Calculated properties

We ran r2SCAN+rVV10 with HSE06 band edges on Te on Cd's site in HgCdTe2 (P-4m2) (in the growth that favours it most) (remark: further charges may be stable) and found that its formation energy (EF = Eg/2) is 1.36 eV.